Simulation summary

| crystal | space group | method | distance to the next valence band [eV] |
|---|---|---|---|
| C21H15FO2 | P21 | r2SCAN+rVV10 | 0.00 |